Formula; Symmetry; System; Functional; Remark; Result
hexagonal BaZn(BO₃)F; P-6; chlorine incorporated on the oxygen sublattice; r2SCAN with HSE06 band edges; -; "transition level above valence band (+1/0) 4.62 eV; transition level below conduction band (+1/0) 0.85 eV; transition level above valence band (0/-1) 4.86 eV; transition level below conduction band (0/-1) 0.61 eV"
monoclinic Sr₂Hf₃O₈; C2/m; interstitial hafnium; r2SCAN with HSE06 band edges; -; "transition level above valence band (+4/+3) 4.11 eV; transition level below conduction band (+4/+3) 1.85 eV; transition level above valence band (+1/0) 5.11 eV; transition level below conduction band (+1/0) 0.84 eV; transition level above valence band (0/-1) 5.14 eV; transition level below conduction band (0/-1) 0.81 eV"
tetragonal ordered In₀.₅Al₀.₅N; I-42d; hydrogen at an interstitial site; HSE06; -; "transition level above valence band (+1/0) 2.51 eV; transition level below conduction band (+1/0) 0.03 eV"
baddeleyite-type HfO₂; -; zirconium incorporated on the hafnium sublattice next to a missing hafnium atom; r2SCAN; "the host may rearrange around Zr_Hf–v_Hf(-1); Zr_Hf–v_Hf(-4) may not be converged"; transition level above valence band (-1/-4) 1.22 eV
monoclinic ordered ZnGeAs₀.₅P₁.₅; C2; missing zinc atom; r2SCAN with HSE06 band edges; further charges may be stable; "transition level above valence band (0/-2) 0.41 eV; transition level below conduction band (0/-2) 1.39 eV"
CdZn4Te4Se; Imm2; interstitial H; HSE06; -; "transition level above valence band (+1/-1) 1.17 eV; transition level below conduction band (+1/-1) 0.85 eV"
monoclinic InAl₂P₃; Cc; silicon incorporated on the aluminum sublattice, site 4a: 0.0 0.42 1; r2SCAN with HSE06 band edges; -; "transition level above valence band (+1/0) 2.28 eV; transition level below conduction band (+1/0) 0.04 eV"
TbTaO4; C2/c; N on O's site, site 8f at 0.24 0.47 0.21; HSE06; 4f levels left out; "transition level above valence band (+3/+2) 1.17 eV; transition level below conduction band (+3/+2) 4.54 eV"
spinel ZnIn₂O₄; -; aluminum incorporated on the zinc sublattice; HSE06; -; "transition level above valence band (+1/0) 2.92 eV; transition level below conduction band (+1/0) 0.03 eV"
zircon-type HfSiO₄; -; tungsten incorporated on the silicon sublattice; DD-RSH-CAM; -; "transition level above valence band (-3/-4) 7.29 eV; transition level below conduction band (-3/-4) 1.63 eV"
NiAs-type BaO; P6₃/mmc; strontium incorporated on the barium sublattice; r2SCAN with HSE06 band edges; -; "transition level above valence band (+1/0) 0.38 eV; transition level below conduction band (+1/0) 3.43 eV"
Ca2Ta2O7; C2/m; O vacancy, site 4i at 0.43 0 0.71; DD-RSH-CAM; -; "transition level above valence band (+2/+1) 4.71 eV; transition level below conduction band (+2/+1) 3.67 eV; transition level above valence band (+1/0) 5.33 eV; transition level below conduction band (+1/0) 3.05 eV; transition level above valence band (0/-1) 6.99 eV; transition level below conduction band (0/-1) 1.39 eV"
Ba2In2O5; Ima2; O vacancy, site 8c at 0.01 0.75 0.25; r2SCAN with HSE06 band edges; further charges may be stable; "transition level above valence band (+2/+1) 1.74 eV; transition level below conduction band (+2/+1) 0.45 eV"
monoclinic ordered AgIn₀.₅Ga₀.₅TeSe; C2; missing selenium atom; r2SCAN+rVV10 with HSE06 band edges; -; "transition level above valence band (+2/0) 0.27 eV; transition level below conduction band (+2/0) 0.88 eV; transition level above valence band (0/-1) 1.01 eV; transition level below conduction band (0/-1) 0.14 eV"
tetragonal Ba₂GeSb₄S₁₀; P4₂/mbc; potassium incorporated on the barium sublattice; r2SCAN+rVV10 with HSE06 band edges; -; "transition level above valence band (+1/-1) 0.22 eV; transition level below conduction band (+1/-1) 1.64 eV"
α-NdB₃O₆; -; interstitial oxygen; r2SCAN with HSE06 band edges; "further charges may be stable; 4f levels left out"; "transition level above valence band (0/-1) 1.99 eV; transition level below conduction band (0/-1) 5.40 eV; transition level above valence band (-1/-2) 2.20 eV; transition level below conduction band (-1/-2) 5.18 eV"